## PdPt (space group Pmmn)
r2SCAN results
magnitude of the Pd spin magnetic moment with spin-orbit coupling: 0.00 Bohr magnetons
magnitude of the Pt spin magnetic moment with spin-orbit coupling: 0.00 Bohr magnetons
total spin magnetic moment with spin-orbit coupling: 0.00 μB per formula unit

## orthoferrite FeYbO3
r2SCAN+U results
magnitude of the Yb spin magnetic moment with spin-orbit coupling: 0.85 Bohr magnetons
magnitude of the Fe spin magnetic moment with spin-orbit coupling: 3.92 Bohr magnetons

## Fe4YbSb12 skutterudite
r2SCAN results
magnitude of the Fe spin magnetic moment with spin-orbit coupling: 1.42 Bohr magnetons

## Al4PtRh2Co (space group R-3m)
r2SCAN results
magnitude of the Co spin magnetic moment with spin-orbit coupling: 1.33 Bohr magnetons
magnitude of the Rh spin magnetic moment with spin-orbit coupling: 0.21 Bohr magnetons
total spin magnetic moment with spin-orbit coupling: 1.58 μB per formula unit

## SnCrO4 (space group C2/m)
r2SCAN+U results
magnitude of the Cr spin magnetic moment with spin-orbit coupling: 1.81 Bohr magnetons
total spin magnetic moment with spin-orbit coupling: 2.00 μB per formula unit

## PdYbAs (space group P-62m)
r2SCAN results
magnitude of the Yb spin magnetic moment with spin-orbit coupling: 0.23 Bohr magnetons
total spin magnetic moment with spin-orbit coupling: 0.27 μB per formula unit

## TaGdCa2O6 (space group Pc)
r2SCAN results
magnitude of the Gd spin magnetic moment with spin-orbit coupling: 6.82 Bohr magnetons
total spin magnetic moment with spin-orbit coupling: 6.97 μB per formula unit

## La6CmO12 (space group R-3)
r2SCAN results
absolute local spin moment on curium including SOC: 4.35 Bohr magnetons
total spin magnetic moment with spin-orbit coupling: 3.88 μB per formula unit

## PuCuLa2S5 (space group Cmc2_1)
r2SCAN results
magnitude of the Pu spin magnetic moment with spin-orbit coupling: 4.45 Bohr magnetons
total spin magnetic moment with spin-orbit coupling: 4.80 μB per formula unit

## Pu2CrTl3Se6 (space group C2/m)
r2SCAN+rVV10 results
magnitude of the Cr spin magnetic moment with spin-orbit coupling: 3.08 Bohr magnetons
magnitude of the Pu spin magnetic moment with spin-orbit coupling: 4.60 Bohr magnetons
total spin magnetic moment with spin-orbit coupling: 12.69 μB per formula unit

## Ga2FeTa3Hf3 (space group P-62m)
r2SCAN results
magnitude of the Fe spin magnetic moment with spin-orbit coupling: 0.49 Bohr magnetons

## PuBaRb2O5 (space group Immm)
r2SCAN results
magnitude of the Pu spin magnetic moment with spin-orbit coupling: 1.81 Bohr magnetons